DFT results

disodium oxide (P3̄m1, No. 164) by r2SCAN meta-GGA => formation energy -1.19 eV/atom; vs lab value: Na2O (anti-fluorite, Fm-3m): formation enthalpy -99.4 kcal/mol (298 K)